Compound	Space group	Case	Theory	Remark	Result	experimental value
RbZn2BO3Br2	#155	-	SevenNet-l3i5 (machine-learned potential)	without LO-TO splitting	maximum zone-center phonon frequency (no LO-TO splitting) 1206 cm-1	-
potassium dichloroiodate	#194	-	r²SCAN+D3(BJ)-ATM	-	orientationally averaged effective hole mass (harmonic average) 1.785 m_0	-
Mg2ZnSSe2	#36	-	r2SCAN	-	atomic volume 23.9 A^3/atom	-
γ-silicon nitride	#227	+1.6% uniaxial strain parallel to [001]	M06	-	calculated minimum direct energy gap 5.610 eV	unstrained Si3N4 (c (cubic), Fd-3m): band gap = 4.8 eV
H4SnNI3	#146	-	GAM	doubtful	εs 9.4	-
TiNb2Mo3	#35	-	PBEsol	-	electronic density of states near the Fermi level (within about 0.2 eV) 0.988 states/eV per atom; polycrystalline shear modulus in the Voigt-Reuss-Hill approximation 73.87 GPa; VRH Young's modulus 198.1 GPa; ν (Hill average) 0.341; aggregate compressional wave velocity VP 5.843 km/s; vt (polycrystal) 2.871 km/s	-
CrMo2Os6Si3	#71	-	PBEsol	-	atomic volume 13.5 A^3/atom	-
Rb2KInBr4	#10	+1% uniaxial strain parallel to [001]	PBEsol	-	atomic volume 37.5 A^3/atom	-
ordered Zn0.8Hg0.2Te	#160	-	PBEsol0+SOC	-	calculated minimum direct energy gap 1.662 eV	-
Hf4N	Pm-3m	-2.25% uniaxial strain along [001]	PET-OMat-S (machine-learned potential)	-	atomic volume 18.1 A^3/atom	-
SnSi5	#119	-	r2SCAN	-	atomic volume 22.3 A^3/atom	-
ordered Rb0.75K0.25H	#221	-	MS1	-	orientationally averaged effective hole mass (harmonic average) 1.067 m_0	-